DFT results

| Formula | Space group | System | Theory | Result | measured |
|---|---|---|---|---|---|
| ScHf4NbSi4 | Pm | - | DFT-r2SCAN | crystal density 9.02 g/cm^3; energy above the lowest-energy combination of other phases 35 meV/atom; energy of cohesion 6.27 eV/atom; DOS at E<sub>F</sub> 0.64 per eV per atom | - |
| HfTi<sub>3</sub>N | C2/m, monoclinic | - | DFT-r2SCAN | crystal density 7.19 g/cm^3; energy above the lowest-energy combination of other phases 59 meV/atom; energy of cohesion 5.88 eV/atom; DOS at E<sub>F</sub> 0.51 per eV per atom | - |
| SrAc<sub>5</sub>Se<sub>8</sub> | I-4, tetragonal | - | r²SCAN+rVV10 | crystal density 7.55 g/cm^3; energy above the lowest-energy combination of other phases 5 meV/atom; energy of cohesion 5.41 eV/atom; DOS at E<sub>F</sub> 0.52 per eV per atom | - |
| AlSbO4 | Pbcn | - | DFT-r2SCAN | crystal density 5.95 g/cm^3; energy above the lowest-energy combination of other phases 12 meV/atom; energy of cohesion 5.22 eV/atom | - |
| Tl<sub>2</sub>HgTe<sub>2</sub> | Pnma, orthorhombic | ISPIN = 1 | r²SCAN+rVV10 | crystal density 8.49 g/cm^3; energy of cohesion 2.33 eV/atom | - |
| ZrSnF<sub>6</sub> | P2/c, monoclinic | - | r²SCAN+rVV10 | crystal density 5.01 g/cm^3; energy above the lowest-energy combination of other phases -5 meV/atom; energy of cohesion 5.32 eV/atom | ZrSnF6 (phase not stated): density 4.21 g/cm³ (298 K) |
| FeIrO<sub>4</sub> | I4<sub>1</sub>md, tetragonal | - | r²SCAN+rVV10 | crystal density 8.45 g/cm^3; energy above the lowest-energy combination of other phases 13 meV/atom; energy of cohesion 5.21 eV/atom | - |
| Zn<sub>2</sub>ScSbO<sub>6</sub> | R3, rhombohedral | - | DFT-r2SCAN | crystal density 5.88 g/cm^3; energy above the lowest-energy combination of other phases 8 meV/atom; energy of cohesion 4.81 eV/atom | - |